{"compound": "In2ScAlN4", "space_group": "Cm", "system": "+1% uniaxial strain along [100]", "method": "r2SCAN+rVV10", "electron effective mass [electron masses]": 0.21}
{"compound": "WMo3S8", "space_group": "Pmm2", "system": "+2.4% biaxial strain in the (010) plane, other dimensions held", "method": "GFN1-xTB (tight binding)", "remark": "doubtful: it relaxed to a cell whose proportions differ from the given one's by over 8%", "electron effective mass [electron masses]": 0.78}
{"compound": "Ti3SiGe4", "space_group": "P3m1", "method": "r²SCAN", "remark": "doubtful: the gap is so narrow that the bands may be inverted", "electron effective mass [electron masses]": 3.07}
{"compound": "CaTi2GeO6", "space_group": "Fm-3m", "system": "at 6 GPa", "method": "GGA-PBEsol", "electron effective mass [electron masses]": 0.54}
{"compound": "GeSb2S2Te2", "space_group": "R3m", "method": "DFT-LDA", "electron effective mass [electron masses]": 0.17}
{"compound": "CaTa2O6", "space_group": "P42/mnm", "method": "r²SCAN", "electron effective mass [electron masses]": 2.12}
{"compound": "PbZnSb4O12", "space_group": "P-31m", "method": "GGA-PBEsol", "electron effective mass [electron masses]": 0.32}
{"compound": "InGa5N6", "space_group": "Cm", "system": "+3% uniaxial strain along [100]", "method": "GGA-PBEsol", "electron effective mass [electron masses]": 0.13}
{"compound": "KSrCO3F", "space_group": "P-6m2", "system": "+1.5% uniaxial strain along [0001]", "method": "PBE+D3(BJ)-ATM", "electron effective mass [electron masses]": 0.61}
{"compound": "cubic CsO4Cl", "space_group": "F-43m", "method": "DFT-LDA", "electron effective mass [electron masses]": 0.58}
{"compound": "Cu2InScO4", "space_group": "P2/m", "system": "on the lattice of Cu2InAlO4", "method": "r²SCAN", "electron effective mass [electron masses]": 0.64}
{"compound": "lead zirconate titanate 50/50 (Pb2ZrTiO6)", "space_group": "R3m", "system": "-1.6% biaxial strain in the (0001) plane", "method": "DFT-LDA", "electron effective mass [electron masses]": 1.06}
{"compound": "MgZn3O4", "space_group": "P3m1", "system": "-3.6% biaxial strain in the (0001) plane, other dimensions held", "method": "GGA-PBEsol", "remark": "doubtful: the differences between the cells may be largely numerical noise or rounding", "electron effective mass [electron masses]": 0.22}
{"compound": "K2NiF4-type Sr2ZrO4", "system": "-2.4% uniaxial strain along [001]", "method": "WC", "remark": "doubtful", "electron effective mass [electron masses]": 0.50}
{"compound": "TiO2", "space_group": "Fd-3m", "method": "GGA-PBE", "electron effective mass [electron masses]": 0.91, "measured": "TiO2 (anatase, I41/amd): electron mass 1 m_e (approximate)"}
{"compound": "gamma-bismuth tin oxide", "system": "+2% uniaxial strain along [001]", "method": "PBE+D3", "electron effective mass [electron masses]": 0.40}
{"compound": "Mg3Zn5O8", "space_group": "Pm", "system": "+1% uniaxial strain along [001]", "method": "r²SCAN", "electron effective mass [electron masses]": 0.28}
{"compound": "AlNbO4", "space_group": "P-4m2", "method": "r²SCAN", "remark": "doubtful", "electron effective mass [electron masses]": 0.77}
{"compound": "HInO2", "space_group": "Pmn21", "system": "-1.2% biaxial strain in the (001) plane", "method": "GGA-PBE", "electron effective mass [electron masses]": 0.23}
{"compound": "ScB7N8", "space_group": "Cm", "system": "+1% uniaxial strain along [010]", "method": "DFT-LDA", "remark": "doubtful", "electron effective mass [electron masses]": 3.77}
{"compound": "Mg2SnGeO6", "space_group": "R3", "system": "-1.6% uniaxial strain along [1-100]", "method": "vdW-DF-C09", "electron effective mass [electron masses]": 0.31}
{"compound": "Li3Te4TaO12", "space_group": "P1", "method": "GGA-PBEsol", "electron effective mass [electron masses]": 1.50}
{"compound": "BiIn2GaS6", "space_group": "R3", "method": "BLYP", "electron effective mass [electron masses]": 0.92}
{"compound": "zinc indium selenide (ZnIn2Se4)", "space_group": "Aem2", "system": "-2.4% biaxial strain in the (001) plane", "method": "SCAN", "electron effective mass [electron masses]": 0.13}
{"compound": "marcasite ferrous disulfide", "system": "+1% biaxial strain in the (001) plane", "method": "GGA-PBEsol", "electron effective mass [electron masses]": 1.47}
{"compound": "Sr2HfTiO6", "space_group": "I4/m", "system": "-1.5% biaxial strain in the (001) plane", "method": "GGA-PBEsol", "remark": "doubtful", "electron effective mass [electron masses]": 0.80}
{"compound": "PbZr3O4H6", "space_group": "Fm-3m", "system": "at 12 GPa", "method": "GGA-PBEsol", "electron effective mass [electron masses]": 0.93}
{"compound": "InGa4As5", "space_group": "I-4", "method": "GGA-PBEsol", "remark": "doubtful: the gap is so narrow that the bands may be inverted", "electron effective mass [electron masses]": 0.01}
{"compound": "Ba3ZrTi2O9", "space_group": "Pmm2", "system": "+2.4% biaxial strain in the (001) plane", "method": "DFT-LDA", "electron effective mass [electron masses]": 0.70}
{"compound": "BaSnCl4", "space_group": "R-3m", "method": "GGA-PBEsol", "electron effective mass [electron masses]": 0.76}
{"compound": "GaSBr", "space_group": "Pmmn", "method": "vdW-DF-C09", "remark": "doubtful", "electron effective mass [electron masses]": 0.62}
{"compound": "AlB3N4", "space_group": "Imm2", "system": "at 4 GPa", "method": "GFN1-xTB (tight binding)", "electron effective mass [electron masses]": 0.66}